Computed values

Calculations on Sn_2 cluster on an h-BN monolayer (lowest flat-lying form) with r2SCAN+rVV10 yield a shortest Sn-Sn distance in the cluster of 2.76 Å, a d_min to surface N of 3.42 Å, a cluster charge by Bader (QTAIM) partitioning of 0.05 e, a total Hirshfeld spin moment of the cluster of 1.8 Bohr magnetons and an adhesion energy of the cluster to the support, without cluster relaxation energy (positive = attractive) of 0.39 eV.